{"formula": "Cu₃CoTi₄(100) surface", "sg": "I4mm", "case": "6.4 Å thick layer", "xc": "r2SCAN", "E_vac − E_F [eV]": 4.21}
{"formula": "AgNbTaS₄", "case": "neutral Ta vacancy (VTa) in a sheet, supercell size: 28 atoms", "xc": "r2SCAN+SOC", "remark": "doubtful", "E_vac − E_F [eV]": 5.98}
{"formula": "Ir₂Mg₂Sr", "case": "slab model of the (100) surface, roughly 11 angstroms thick, using the ordered phase's crystallographic axes, outermost iridium atoms replaced by rhodium", "xc": "HSE06", "E_vac − E_F [eV]": 3.79}
{"formula": "In₄AuPd(101) surface", "sg": "P4/mmm", "case": "11.1 Å thick layer", "xc": "vdW-DF3-opt2", "E_vac − E_F [eV]": 4.27}
{"formula": "TiHfSi₄(100) surface", "sg": "Pmma", "case": "9.0 Å thick layer", "xc": "N12", "E_vac − E_F [eV]": 4.21}
{"formula": "CuYP(112̄0) surface", "sg": "P6̄m2", "case": "9.7 Å thick layer", "xc": "v2-sregTM", "E_vac − E_F [eV]": 3.73}
{"formula": "Fe3Sn", "case": "(10-10) film, about 9 Å thick, with Ga for the outermost Sn", "xc": "HSE06", "remark": "doubtful", "E_vac − E_F [eV]": 4.44}
{"formula": "ditin trioxide (Sn₂O₃)", "case": "substitutional P on the Sn site (PSn) (6-fold site) in a sheet, 1 out of 12", "xc": "PBEsol", "E_vac − E_F [eV]": 3.53}
{"formula": "Ti6RuFe", "case": "(100) film, about 11 Å thick ({110} on the underlying tetragonal axes)", "xc": "HSE06", "E_vac − E_F [eV]": 4.20}
{"formula": "Ti4RhAg", "sg": "P4/mmm", "case": "(110) surface, 6.4 Å film", "xc": "optB88-vdW", "E_vac − E_F [eV]": 3.62}
{"formula": "ZrHfN₂(001) surface", "sg": "Pmmn", "case": "16.3 Å thick layer", "xc": "r2SCAN+D3(BJ)", "E_vac − E_F [eV]": 3.65}
{"formula": "Al₂CuTi₃(001) surface", "sg": "P2/m", "case": "13.7 Å thick layer", "xc": "r2SCAN+D3(BJ)-ATM", "E_vac − E_F [eV]": 4.26}
{"formula": "NiIrCaP₂(100) surface", "sg": "I4̄m2", "case": "3.9 Å thick layer", "xc": "PBEsol", "E_vac − E_F [eV]": 3.89}
{"formula": "CrV₅(100) surface", "sg": "Cmmm", "case": "4.1 Å thick layer", "xc": "r2SCAN+rVV10", "E_vac − E_F [eV]": 4.63}
{"formula": "SnAuSb₂(100) surface", "sg": "Cmmm", "case": "8.8 Å thick layer", "xc": "HSE06", "E_vac − E_F [eV]": 4.70}
{"formula": "rubidium copper trichloride (RbCuCl₃)", "sg": "I4/mmm", "case": "(100) surface plane, 10.2 Å thick layer", "xc": "LDA", "remark": "doubtful: the k-mesh, or the interpolation on it, may be too coarse", "E_vac − E_F [eV]": 6.45}
{"formula": "Zn₄Ni₂Y(001) surface", "sg": "P4₂/mnm", "case": "4.0 Å thick layer", "xc": "PBEsol", "E_vac − E_F [eV]": 4.24}
{"formula": "Ga₂Pt₂Ba(100) surface", "sg": "P4/nmm", "case": "8.9 Å thick layer", "xc": "r2SCAN+D3(BJ)+SOC", "E_vac − E_F [eV]": 3.38}
{"formula": "Ga₄Mn₃(0001) surface", "sg": "R3̄m", "case": "19.5 Å thick layer", "xc": "PBEsol", "E_vac − E_F [eV]": 4.57}
{"formula": "PtPu₂(010) surface", "sg": "Pnma", "case": "8.2 Å thick layer", "xc": "LDA", "E_vac − E_F [eV]": 3.07}
{"formula": "Cr₂W", "case": "slab model of the (101̄0) surface, ≈8-Å-thick layer", "xc": "HSE06", "E_vac − E_F [eV]": 4.58}
{"formula": "AlCo₈(101) surface", "sg": "I4/mmm", "case": "9.4 Å thick layer", "xc": "BLYP", "E_vac − E_F [eV]": 3.67}
{"formula": "HfAu5", "sg": "C2/m", "case": "(100) surface, 13.2 Å film", "xc": "HSE06", "E_vac − E_F [eV]": 4.94}
{"formula": "Y2Ni3Cu", "sg": "P63/mmc", "case": "(10-10) surface, 8.8 Å film", "xc": "N12", "E_vac − E_F [eV]": 2.76}